Formula & System & Functional & Remark & l = 0 component of the spin population in the atom's PAW augmentation sphere [electrons] & p-orbital spin population in the atom's PAW sphere [electrons] & Local d spin magnetization in the PAW sphere [electrons] \\
\hline
amorphous InGaZnO4 & In atom (neighbours O at 2.10, 2.15, 2.18, 2.23, 2.24 and 2.34 Å; nearest metal Ga at 2.98 Å; 4.17 Å from the defect) at interstitial H (charge 0; as H on metal; nearest metals Zn at 1.7 Å, In at 1.9 Å, Ga at 2.8 Å, Zn at 2.8 Å and In at 2.9 Å) & HSE06 on r2SCAN geometries & a learned potential made the glass; the structure isn't a minimum in HSE06; this form is never the stable one in HSE06 & -0.001 & -0.001 & 0.000 \\